Calculated properties

According to DFT-HSE06, Bi4OS3Te2 (space group C222, no. 21) (remark: doubtful: it includes the strain energy of another functional's geometry) has an E_mix (ref. Bi2O2Te and Bi2S2Te, both I4/mmm) of 79.76 meV per atom.